- Li2O (space group Fm-3m), +3.6% biaxial strain in the (001) plane: SevenNet-l3i5 (machine-learned potential) strain energy 13.11 meV/atom, mean in-plane normal stress in the tension-positive convention 6.592 GPa
- CrW3O12 (space group Pmmm): DFT-PBE DOS within ~0.4 eV of E_F 0.332 states/eV per atom
- AlB2N3 (space group P63mc), +0.5% biaxial strain in the (0001) plane: PET-MAD-S 1.6 (machine-learned potential) volume per atom 7.5 Å³/atom
- AgNiAl2 (space group P-6m2): DFT-r2SCAN theoretical band gap 0.00 eV